| compound | case | method | remark | non-dissociative adsorption energy (negative if bound) [eV] |
|---|---|---|---|---|
| bare Cu(111) surface | bis(hexafluoroacetylacetonato)copper adsorbed on a full inhibitor layer of aniline (bound by aniline → C6H6N* + ½ H2; 5.4 per nm²), less one molecule per cell,, 1.48 nm² cell | rev-vdW-DF2//r2SCAN+rVV10 | not checked against measurements; crowded by its periodic images | -0.94 |